Computed values

## rhombohedral TiHf3S8 (R-3m, no. 166)
LDA results
remark: doubtful: the cell and its end members may not have kept one structure
mixing enthalpy with respect to Fd-3m TiS2 and Fd-3m HfS2: 9.893 meV atom⁻¹